A surface Ir atom (bonded to 9 Ir, and to C and Al of the adsorbate; 0.2 Å above the adsorbate-free surface's top heavy atom) beside intact adsorbed AlMe2Cl on bare Ir(111) (coverage 0.98 per nm²) was studied in r2SCAN ΔSCF on r2SCAN+rVV10 geometries (remark: its lab check passed, but had no case like this; partly dissociated, with a bond stretched by over 18%), where its core-level Ir 4f7/2 binding energy (from the Fermi level, calibrated to one measured line) equals 60.55 eV, its core-level Ir 4f7/2 binding-energy shift (relative to the substrate's own line) equals -0.26 eV, its initial-state part of the Ir 4f7/2 shift (relative to the substrate's own line) equals -0.45 eV and its final-state (screening) part of the Ir 4f7/2 shift (relative to the substrate's own line) equals 0.19 eV.